Computed values

DFT-PBEsol gives a neutral vacant P site (Va_P) in Ta4CoP in I422 (24-atom cell) an average DOS within approximately ±0.4 eV of the Fermi level of 0.878 states/eV per atom.